Simulation summary

[rev-vdW-DF2] CH2CNH on the (111) surface of rhodium: shortest adsorbate-to-substrate C–Rh bond distance = 1.97 angstrom, shortest adsorbate-to-substrate N–Rh bond distance = 2.12 angstrom, intramolecular C–H bond length of the adsorbed species = 1.10 angstrom, carbon–carbon bond length in the adsorbate = 1.45 angstrom, intramolecular C–N bond length of the adsorbed species = 1.36 angstrom, intramolecular N–H bond length of the adsorbed species = 1.03 angstrom